Simulation summary

We ran HISS on interstitial O near the interface of amorphous HfO2 on amorphous In2O3 (2.4 Å into the amorphous HfO2 from interface 1, bonded to 1 Hf + 2 O at charge +2, bonded to 2 Hf + 2 In at charge -2) (remark: one site in one model; shallow levels aren't counted; the defect moves or rebonds away from this site; its depth differs with its charge) and found that its stable charge state q at EF = EV (amorphous In2O3) is 2 e and its charge state of lowest formation energy at the conduction band minimum of amorphous In2O3 is -2 e.